Computed values

Hf0.5Zr0.5O2 in the monoclinic P21/c phase with cation-site fractions of 6.25% Al and 3.12% Ge and a compensating O-site vacancy fraction of 1.56% (zero external stress, random alloy modelled by one Zr15Hf14Al2GeO63 SQS) was studied in r2SCAN+rVV10, where its Bader charge of Al (average) equals 2.59 e, its Bader charge of Hf (average) equals 2.72 e, its Bader charge of Zr (average) equals 2.68 e, its Bader charge of Ge (average) equals 2.54 e and its Bader charge of O (average) equals -1.36 e.